Simulation summary

Task: estimate the r2SCAN meta-GGA result for WCo7 (No. 123).
Answer: net spin moment 1.08 μB per atom

Task: estimate the DFT (PBE) result for Nb2CuCo (No. 123) (-2% uniaxial strain parallel to [110]).
Answer: net spin moment 0.00 μB per atom

Task: estimate the r²SCAN+rVV10 result for Ti4Co5Ni (No. 123) (remark: doubtful).
Answer: net spin moment 0.48 μB per atom

Task: estimate the LDA+U result for La2BiNiO6 (P4/mmm).
Answer: net spin moment 0.19 μB per atom

Q: What does DFT (PBE) give for TiVO4 (Cmmm) (-2.4% biaxial strain in the (100) plane)?
A: The net spin moment is 0.17 μB per atom.

Task: estimate the DFT (PBEsol) result for MnCoPd2 (No. 47).
Answer: net spin moment 1.59 μB per atom

Q: What does DFT (PBE) give for YMn4C4 (No. 137)?
A: The net spin moment is 0.00 μB per atom.

Task: estimate the r2SCAN meta-GGA result for Cs4MnNi3F12 (No. 166).
Answer: net spin moment 0.05 μB per atom

Task: estimate the r2SCAN meta-GGA result for CoPtNi6 (Fm-3m).
Answer: net spin moment 0.77 μB per atom

Q: What does DFT-LDA give for ReO3-type titanous fluoride?
A: The net spin moment is 0.25 μB per atom.

Task: estimate the DFT (PBE) result for Cs3NiPb4 (No. 63).
Answer: net spin moment 0.00 μB per atom

Task: estimate the DFT (PBE) result for Y5Ni19B6 (P6/mmm).
Answer: net spin moment 0.00 μB per atom

Q: What does DFT-LDA give for Ti3VO8 (C2/m)?
A: The net spin moment is 0.08 μB per atom.

Q: What does PW91 give for PbMnSe2 (No. 141)?
A: The net spin moment is 0.00 μB per atom.

Task: estimate the PBE+U result for RbMnZn3F9 (No. 188).
Answer: net spin moment 0.36 μB per atom

Q: What does vdW-DF2 give for VSi3C4 (P3m1) (on the lattice of NbSi3C4)?
A: The net spin moment is 0.10 μB per atom.

Experimentally, Ni (Fm-3m) has a saturation moment per atom of 0.61 μB (fcc).
Q: What does DFT-LDA give for γ-nickel?
A: The net spin moment is 0.60 μB per atom.

Experiment gives unstrained CrCo2Al (Fm-3m) a saturation moment per atom of 0.325 μB (approximate value, sample possibly site-disordered).
Task: estimate the DFT-LDA result for CrCo2Al (Fm-3m) (+1.5% biaxial strain in the (111) plane, other dimensions held).
Answer: net spin moment 0.75 μB per atom

Q: What does DFT-LDA give for CaMnZn (No. 129)?
A: The net spin moment is 1.00 μB per atom.

Q: What does r2SCAN meta-GGA give for FeRhNiAl (No. 47)?
A: The net spin moment is 1.00 μB per atom.

Task: estimate the DFT (PBE) result for Bi2FeAlO6 (No. 146) (ε_biax = +1.6% in the (11-20) plane).
Answer: net spin moment 0.50 μB per atom

As measured, unstrained Fe3Si (D0_3, Fm-3m) has a saturation moment per atom of 1.27 μB (6.5 K, bulk, prepared at 800 C).
Q: What does DFT (PBEsol) give for triiron silicide (No. 221) (cell parameters taken from Fe3Ge)?
A: The net spin moment is 1.55 μB per atom.

Q: What does DFT (PBE) give for WMo2VSe8 (No. 187)?
A: The net spin moment is 0.07 μB per atom.

Task: estimate the r2SCAN meta-GGA result for CaMnSb2 (No. 139) (at 8 GPa).
Answer: net spin moment 0.00 μB per atom

Task: estimate the DFT (PBE) result for HfCrNO (No. 160) (cell parameters taken from HfTiNO).
Answer: net spin moment 0.46 μB per atom

Q: What does DFT (PBE) give for a 2D sheet of VSSe?
A: The net spin moment is 0.23 μB per atom.

Task: estimate the PBE+U result for CoV2O3F6 (No. 5).
Answer: net spin moment 0.42 μB per atom

Q: What does r2SCAN meta-GGA give for RuAu4 (No. 166) (ε_biax = +1.5% in the (0001) plane)?
A: The net spin moment is 0.31 μB per atom.

Q: What does DFT (PBE) give for Mg2Mn2AsP (Pnma)?
A: The net spin moment is 0.00 μB per atom.

Task: estimate the DFT-LDA result for KTiSSe (Pmm2).
Answer: net spin moment 0.22 μB per atom

Task: estimate the revTPSS result for MnFe2 (P-3m1) (+1.5% biaxial strain in the (0001) plane).
Answer: net spin moment 1.78 μB per atom

Task: estimate the DFT (PBEsol) result for CoRhAs (No. 189) (at 4 GPa).
Answer: net spin moment 0.37 μB per atom